Calculated properties

## a-HfO2 (6.7 OH/nm²), reaction O-H* + Hf(MeCp)2Me2 → O-Hf(MeCp)2Me* + CH4 (Hf(MeCp)2Me2 = dimethylbis(methylcyclopentadienyl)hafnium) at a full inhibitor layer of acetylacetone (enol) (bound by Hacac + OH* → C5H7O2* + H2O; 3.3 per nm²), less one molecule per cell,, 1.19 nm² supercell, gas pressure 10 Pa
transition-state theory on optB88-vdW//r²SCAN+rVV10 results
remark: not checked against measurements; a surface atom is drawn up, over an unknown barrier; one patch of a glass that a learned potential made; with estimated vibrations
Arrhenius activation energy of desorption of the gaseous product (250 °C): 0.01 eV
log10 of the rate constant of desorption of the gaseous product in s⁻¹ (250 °C): 12.8